Calculated properties

Calculations on a neutral P-on-Zn antisite (PZn) in Ac1 N4 P1 Zn2 in I-42m, No. 121 (vs. pure elements, 32 atoms/cell) with HSE (remark: doubtful: it includes the strain energy of another functional's geometry) yield an E_form of 2.54 eV.